Compound	Method	Energy relative to the starting structure [eV]
HfO2: monoclinic HfO2 with 1 C and 1 F added, and 3 O removed, in charge state −1, structure f1aa3d	r²SCAN	-0.89
SiC: 4H-SiC with 1 C, 1 N and 1 O added, and 2 Si removed, structure e7d3f3	PBEsol	-14.15
Si: silicon with 2 Sb added and 1 Si removed, in charge state +1, structure 150f7c	PBEsol	0.93
GaN: GaN with 1 Mg and 1 Zn added, and 2 Ga and 1 N removed, structure 826910	PBEsol	-1.04
SiO2: α-quartz with 1 C, 1 Na and 1 O added, in charge state +1, structure 17393e	r²SCAN	-0.06
Al2O3: the α-Al2O3(0001) surface with 1 O and 3 H added, structure 0e752b	PBEsol	-3.14
ZrO2: monoclinic ZrO2 with 1 N, 1 Ti and 1 H added, and 1 Zr removed, in charge state −2, structure ea1702	PBEsol	-2.24